compound  symmetry  case  method  remark  energy of substitution [eV]
rock salt HfN  -  Hf-site Ga (Ga_Hf), 1-in-16 replacement  GGA-PBEsol  -  4.5
SnGe2  I41/amd, No. 141  Sn-site As (As_Sn), 1-in-10 replacement  SevenNet-l3i5 (machine-learned potential)  -  0.3
ordered Mg0.75Hg0.25Se  Pmn21, No. 31  Hg-site Au (Au_Hg), 1-in-4 replacement  MACE-MPA-0 (machine-learned potential)  -  0.9
RuO2  C2/m, No. 12  O-site N (N_O) (site 1 of 3), 1-in-24 replacement  GGA-PBEsol  -  2.1
CaSi3  I4/mmm  Ti substituting for Ca (17-fold site), 1 in 16  PET-OMAD-S (machine-learned potential)  -  1.3
Y2Ir3Rh  R-3m, No. 166  Rh-site Ru (Ru_Rh), 1-in-4 replacement  GGA-PBEsol  -  0.7
HfNb2Ti3C6  C2/m  B substituting for C (site 2 of 2), 1 in 18  MACE-MPA-0 (machine-learned potential)  -  0.7
ordered Hf0.5Ti0.5S1.25Se0.75  Pm, No. 6  Se-site Te (Te_Se) (site 1 of 3), 1-in-6 replacement  HSE06+D3(BJ)  -  0.9
Pd2Ge  I4/mmm, No. 139  Ge-site Bi (Bi_Ge), 1-in-8 replacement  AM05  doubtful: it includes the strain energy of another functional's geometry  1.6
wurtzite-stannite Cu2ZnSiSe4  -  Cu-site Au (Au_Cu), 1-in-8 replacement  HSE  -  0.9
In5Ga2As2Sb5  Cm, No. 8  In-site Ge (Ge_In) (site 3 of 5), 1-in-15 replacement  HSE  -  1.1
Pu4As3P  Pm-3m  Sb substituting for P, 1 in 4  optPBE-vdW  -  1.2
β-MgMoO4  -  Mg-site Cu (Cu_Mg) (site 1 of 2), 1-in-4 replacement  HSE  doubtful: it includes the strain energy of another functional's geometry  5.0
LaSb5O12  R-3m, No. 166  Sb-site Bi (Bi_Sb) (6-fold site), 1-in-10 replacement  r²SCAN+rVV10  -  2.7
ordered CaIrGa0.5Al0.5  C2/c, No. 15  Ir-site Au (Au_Ir), 1-in-8 replacement  GGA-PBEsol  doubtful  -0.3
Sc2C  P-3m1, No. 164  Sc-site Nb (Nb_Sc), 1-in-18 replacement  r²SCAN  -  0.4
L12 TaCo3  -  Ta-site Ga (Ga_Ta), 1-in-8 replacement  mBEEF  doubtful: it includes the strain energy of another functional's geometry  0.9
hexagonal YInO3  P63cm, No. 185  Y-site Dy (Dy_Y) (site 2 of 2), 1-in-6 replacement  GGA-PBEsol  -  0.5
BaPd5  P6/mmm, No. 191  Ba-site La (La_Ba), 1-in-6 replacement  r²SCAN  -  -1.4
RbAg3Se2  P-3m1, No. 164  Se-site Br (Br_Se), 1-in-12 replacement  GGA-PBEsol  -  0.8
Nb4Cr4CN3  Amm2  S substituting for N (site 2 of 2), 1 in 6  OFR2  doubtful: it includes the strain energy of another functional's geometry  3.3
NbCo3Ni3Al  Amm2, No. 38  Al-site Sn (Sn_Al), 1-in-4 replacement  r²SCAN  -  1.3
LiNbO3-type ZnSnO3  R3c, No. 161  Sn-site Hf (Hf_Sn), 1-in-8 replacement  r²SCAN+D3(BJ)  -  -5.5
LuCuO2  P63/mmc, No. 194  Lu-site Hf (Hf_Lu), 1-in-8 replacement  r²SCAN  doubtful  2.1